[MACE-MPA-0 (machine-learned potential)] ScFe4P2 in P42/mnm, (001) surface, 8.8 Å film: surface energy σ = 2.02 J m⁻²
[r2SCAN] tetragonal YCa6Se8 in I4/mmm, no. 139, tantalum dopant on a calcium site (TaCa), 1 of 12 replaced: D(E) averaged from about 0.4 eV below to about 0.4 eV above EF = 0.247 states/eV per atom
[MACE-MPA-0 (machine-learned potential)] Sr2LaFeO6 in Fm-3m (remark: not the ground state): isotropic Poisson ratio (VRH) = 0.346, longitudinal sound speed in the polycrystalline material = 5.557 km/s, polycrystalline transverse sound velocity = 2.693 km/s, Debye temperature ΘD from the average sound velocity = 369.2 K
[PBEsol] tetragonal Au2Y in I4/mmm, no. 139, (001)-oriented surface, thickness t = 8.9 Å: work function Φ = 4.79 eV
[r2SCAN] rhombohedral GeSi5 in R3, no. 146, neutral germanium-site vacancy (VGe) (site 1 of 2), 48-atom simulation cell: average displacement of first-nearest-neighbor atoms away from the defect site = -0.184 angstrom, max. displacement of host atoms = 0.248 angstrom
[PBEsol] tetragonal ordered Zr0.8Ti0.2N in I4/m, no. 87, (110)-oriented surface, thickness t = 5.0 Å: work function Φ = 2.64 eV
[MS1] orthorhombic Mo2Si3C5 in Imm2, no. 44 (remark: doubtful: it includes the strain energy of another functional's geometry): enthalpy of formation = 0.41 eV atom⁻¹
[PBEsol] Ba6Os2N6O in R-3, neutral O interstitial, 30-atom cell: D(E) averaged from about 0.4 eV below to about 0.4 eV above EF = 0.500 states/eV per atom, near-EF spin polarization = 10.48 %, total spin moment ms of the cell = 1.598 μ_B, maximum local spin moment = 0.269 μ_B